First-principles data

At the r2SCAN+rVV10 level, the reaction O-H* + TiF4 → O-TiF3* + HF (first ligand exchange) on hydroxylated anatase TiO2(001) with 4.7 terminal OH/nm² (surface supercell of 1.28 nm²) (remark: the saddle covers only part of the step) shows a Bader charge of the reacting Ti atom at the transition state of 2.45 e and a Bader charge of the reacting F atom at the transition state of -0.71 e.